Simulation summary

O/TiN(111) (1 ML in bulk-continuation N sites, 1/3 of the O present as OH), N atom (in C8H27MoN4; bonded to H, 2 C and Mo; donating 2 H bonds to O; one of 3 alike) of reacted Mo(NMe2)4 (turned into C8H27MoN4 (with H3 from the slab, on O)), coverage 1.08 per nm² | r2SCAN ΔSCF on r2SCAN+rVV10 geometries (remark: not checked against measurements; an idealized termination; other products may be lower) | initial-state part of the N 1s shift (relative to N bonded to 2 C and Mo in gaseous Mo(NMe2)4, after adding the adsorbate-free surface's work function): 1.70 eV
β-Si3N4(0001) surface with 6.0 NH2 and 6.0 NH groups per nm², surface N atom (bonded to 2 H, and to O of the adsorbate; accepting an H bond from N; 0.6 Å above the adsorbate-free surface's top heavy atom) beside reacted atomic O (turned into H2NO (with NH2 from the slab, on Si)), coverage 0.67 per nm² | r2SCAN ΔSCF on r2SCAN+rVV10 geometries (remark: its lab check passed, but had no case like this; other products may be lower) | ΔBE_initial(N 1s) vs. substrate peak: 3.14 eV
H-capped Si(111) with H bonded 1:1 to the top-layer Si atoms, N atom (in N2, which has no bond to the surface; bonded to N; one of 2 alike) of reacted N2O (split into N2 (with no bond to the surface) and O (on Si)), coverage 0.87 per nm² | r2SCAN ΔSCF on r2SCAN+rVV10 geometries (remark: not checked against measurements; other products may be lower) | initial-state N 1s CLS vs N bonded to N in N2O(g): 0.04 eV
epitaxial Al0.25Ga0.75N on GaN(0001) with no misfit strain relaxation, N atom (bonded to 1 Al at 1.89 Å and 3 Ga at 1.95 Å; 5.1 Å from the defect's centre; 4.2 Å into the Al0.25Ga0.75N from the interface at the N face (000-1) of GaN) at an N vacancy (charge 0; spin moment 1 μB; 0.9 Å into the GaN from the interface at the N face (000-1) of GaN) in a stack | PBEsol ΔSCF on HSE06 geometries (remark: atoms' shifts narrowly missed their lab check; one small model of the interface; the alloy is an ordered stand-in; includes this model's interface dipole) | ΔE_init(N 1s) relative to the mean binding energy inside defect-free GaN: -0.20 eV | N 1s final-state shift vs. the average peak position in the interior of the pristine GaN: 0.11 eV
Ru(0001)-(1×1)-H with H in all fcc hollows, N atom (in C11H24N3Zr, which has no bond to the surface; bonded to 2 C and Zr; one of 2 alike) of reacted ZrCp(NMe2)3 (turned into C11H24N3Zr (with H from the slab, with no bond to the surface)), coverage 0.99 per nm² | r2SCAN ΔSCF on r2SCAN+rVV10 geometries (remark: not checked against measurements; other products may be lower) | initial-state part of the N 1s shift (relative to N bonded to 2 C and Zr in gaseous ZrCp(NMe2)3, after adding the adsorbate-free surface's work function): 2.91 eV
Mo(110), with half a layer of O in threefold hollows (2×1), N atom (bonded to 2 C and Si) of intact adsorbed SiH3(NiPr2), coverage 0.89 per nm² | r2SCAN ΔSCF on r2SCAN+rVV10 geometries (remark: not checked against measurements; at best metastable, as a reacted form is lower) | initial-state part of the N 1s shift (relative to N bonded to 2 C and Si in gaseous SiH3(NiPr2), after adding the adsorbate-free surface's work function): 1.42 eV
clean NiAl(110), N atom (bonded to 2 C and Hf, and to Al of the surface) of intact adsorbed HfCp(NMe2)3, coverage 1.08 per nm² | r2SCAN ΔSCF on r2SCAN+rVV10 geometries (remark: not checked against measurements) | initial-state part of the N 1s shift (relative to N bonded to 2 C and Hf in gaseous HfCp(NMe2)3, after adding the adsorbate-free surface's work function): 2.37 eV
zinc-blende boron nitride, antisite boron on the nitrogen sublattice, charge +2, atom: N with 4 B at 1.49 to 1.64 Å, 2.5 Å from the defect | r2SCAN ΔSCF (remark: such values missed their lab check) | initial-state term of ΔEB(N 1s) (defective minus perfect crystal): 1.84 eV